H_i near the a-Al$_2$O$_3$/bixbyite In$_2$O$_3$(001) interface, 0.4 Å into the amorphous Al2O3 from interface 2, bonded to 1 O at charge +1, bonded to 1 In at charge -1 by hybrid DFT (HSE06) (remark: one site in one model; one charge is only metastable; this method missed its lab check) -> thermodynamic charge transition level ε(+1/-1) above the valence-band maximum of bixbyite In$_2$O$_3$ 4.20 eV, transition level below conduction band of bixbyite In2O3 (+1/-1) -1.60 eV, thermodynamic transition level ε(+1/-1) relative to the valence band maximum of amorphous Al$_2$O$_3$ 3.75 eV, depth of the (+1/-1) defect level below the conduction band edge of amorphous Al$_2$O$_3$ 1.68 eV